Simulation summary

crystal	system	theory	remark	enthalpy of reaction at 298 K [eV]
the reaction TiCpCl3(g) + 2 SiH3CH3(g) → TiSi2(s) + CpH(g) + 2 CH4(g) + 3 HCl(g)	-	CCSD(T) with measured sublimation enthalpies and rev-vdW-DF2's formation energy of the solid	-	1.95
reaction Ni(dmap)2(g) → Ni(s) + Hdmap(g) + CH3N(CH3)CH2C(CH3)O(g)	Hdmap: 1-dimethylamino-2-propanol, dmap: 1-dimethylamino-2-propoxide	ωB97M-V with measured sublimation enthalpies	this method missed its lab check	-0.11
reaction Ru(EtCp)(dmpd)(g) + 38/3 O3(g) → Ru(s) + 14 CO2(g) + 10 H2O(g)	dmpd: 2,4-dimethylpentadienyl	ωB97M-V with measured sublimation enthalpies	this method missed its lab check	-105.92